DFT results

TaTiAl6 (Cmmm) was studied in EAM (force field), where its G_Hill equals 21.06 GPa, its Hill-averaged Young's modulus equals 58.86 GPa, its frequency of the highest optical mode at Γ in the computed cell equals 302.7 1/cm, its mixing enthalpy with respect to I4/mmm TiAl3 and I4/mmm TaAl3 equals -8.225 meV per atom, its ν_VRH equals 0.397 and its longitudinal wave velocity of the polycrystalline aggregate equals 5.058 km s⁻¹.
Ba2SeO (P4/mmm) was studied in PBEsol, where its G_Hill equals 28.02 GPa, its Hill-averaged Young's modulus equals 70.59 GPa, its frequency of the highest optical mode at Γ in the computed cell equals 178.8 1/cm, its ν_VRH equals 0.260, its longitudinal wave velocity of the polycrystalline aggregate equals 4.056 km s⁻¹ and its transverse sound velocity vt of the polycrystalline aggregate equals 2.311 km s⁻¹.
Within PET-OMAD-S (machine-learned potential), ZrZn (Pm-3m) is found to have a G_Hill of 34.30 GPa, a Hill-averaged Young's modulus of 93.27 GPa, an elastic modulus C11 of 127.4 GPa, an elastic modulus C12 of 102.6 GPa, an elastic modulus C44 of 65.86 GPa and a ν_VRH of 0.360.
Al3BN4 (P-43m) was studied in PBE, where its G_Hill equals 145.5 GPa, its Hill-averaged Young's modulus equals 358.5 GPa, its frequency of the highest optical mode at Γ in the computed cell equals 752.4 1/cm, its mixing enthalpy with respect to F-43m BN and F-43m AlN equals 216.8 meV per atom, its ν_VRH equals 0.232 and its HV (empirical estimate) equals 21.97 GPa.